r2SCAN run on amorphous indium zinc oxide with an atomic In:Zn ratio of 1:1, In atom (bonded to 6 O; 3.68 Å from the defect) at an O vacancy holding two H (charge 0; as two H on metals; the missing O was bonded to 2 In and 2 Zn; nearest metals Zn at 2.0 Å, In at 2.1 Å, Zn at 2.5 Å, In at 2.7 Å and In at 3.4 Å) (remark: such values missed their lab check, which had only other elements; a learned potential made the glass; the structure isn't a minimum in HSE06; the sign means little, as η is near 1) finished: ¹¹⁵In C_Q = 37 MHz, asymmetry parameter of the nuclear quadrupole interaction = 0.98
r2SCAN with semicore states run on amorphous In-Ga-Zn oxide (In:Ga:Zn = 4:1:1), In atom (bonded to 6 O at 2.10 to 2.58 Å), defect-free, quenched sample 6 (remark: such values missed their lab check, which had only other elements; a learned potential made the glass) finished: ¹¹⁵In C_Q = 269 MHz
LAK on r2SCAN geometries run on In-Ga-Zn oxide (amorphous, 2:3:1 metal atomic ratio), In atom (bonded to 5 O; 2.57 Å from the defect) at interstitial H (charge -1; as H on metal; nearest metals In at 1.8 Å, Zn at 1.9 Å, Ga at 2.3 Å, In at 2.6 Å and In at 3.5 Å) (remark: such values missed their lab check, which had only other elements; a learned potential made the glass; usually not the lowest form at this charge; includes a lasting rearrangement of the glass) finished: ¹¹⁵In C_Q = 166 MHz
LAK on r2SCAN geometries run on amorphous indium gallium oxide with an atomic In:Ga ratio of 1:2, In atom (bonded to 6 O; 4.00 Å from the defect) at an O vacancy (charge 0; the missing O was bonded to 3 In and 1 Ga; nearest metals In at 1.7 Å, Ga at 2.1 Å, In at 2.3 Å, In at 2.4 Å and Ga at 3.0 Å) (remark: such values missed their lab check, which had only other elements; a learned potential made the glass) finished: ¹¹⁵In C_Q = -336 MHz
HSE06 on r2SCAN geometries run on amorphous indium zinc oxide with an atomic In:Zn ratio of 5:1, In atom (neighbours O at 2.11, 2.15, 2.15 and 2.27 Å; H at 1.83 Å; nearest metal Zn at 3.12 Å; 1.83 Å from the defect) at an O vacancy holding one H (charge +1; as H on metal; the missing O was bonded to 3 In; nearest metals In at 2.0 Å, In at 2.3 Å, In at 2.3 Å, Zn at 3.0 Å and In at 3.4 Å) (remark: such values missed their lab check, which had only other elements; a learned potential made the glass) finished: ¹¹⁵In C_Q = -182 MHz, asymmetry parameter of the nuclear quadrupole interaction = 0.71
r2SCAN run on amorphous indium zinc oxide with an atomic In:Zn ratio of 2:1, In atom (bonded to 6 O; 3.37 Å from the defect) at an O vacancy with one H 3.3 Å away (charge -1; as H on metal; the missing O was bonded to 3 In and 1 Zn; the metals nearest to the vacant site are In at 1.8 Å, In at 1.9 Å, In at 2.0 Å, In at 3.4 Å and In at 3.5 Å) (remark: such values missed their lab check, which had only other elements; a learned potential made the glass; metals trap two of the electrons, and in HSE06 such forms are almost never as stable as charge +1) finished: ¹¹⁵In C_Q = -192 MHz, asymmetry parameter of the nuclear quadrupole interaction = 0.30
LAK on r2SCAN geometries run on amorphous In-Ga oxide (In:Ga = 2:1), In atom (bonded to 6 O; 3.52 Å from the defect) at interstitial H (charge +1; as a hydroxyl; nearest metals In at 2.6 Å, Ga at 2.6 Å, In at 2.7 Å, In at 2.8 Å and In at 3.5 Å) (remark: such values missed their lab check, which had only other elements; a learned potential made the glass) finished: ¹¹⁵In C_Q = 306 MHz
HSE06 on r2SCAN geometries run on amorphous In-Ga-Zn oxide (In:Ga:Zn = 3:1:1), In atom (bonded to 5 O; 3.49 Å from the defect) at an O vacancy with one H 3.9 Å away (charge -1; as H on metal; the missing O was bonded to 2 In and 1 Zn; the metals nearest to the vacant site are Ga at 1.1 Å, Zn at 1.8 Å, Zn at 2.0 Å, In at 3.3 Å and Zn at 3.4 Å) (remark: such values missed their lab check, which had only other elements; a learned potential made the glass; it may ionize in a larger cell; metals trap two of the electrons, and in HSE06 such forms are almost never as stable as charge +1) finished: ¹¹⁵In C_Q = 149 MHz